- TiAg$_{3}$LiSe$_{3}$S in R3m: PBEsol+U (remark: doubtful: the cell and its end members may not have kept one structure) energy of mixing from LiAg3TiSe4 and LiAg3TiS4 in the P-43m structure -1.34 meV/atom